Calculated properties

BaBiO(BO$_3$) (Pnma)
functional: r²SCAN+rVV10
volume: 15.1 Å³ per atom

Er$_2$NiGe (Amm2)
functional: r2SCAN meta-GGA
shear modulus: 44 GPa
Young's modulus of elasticity: 113 GPa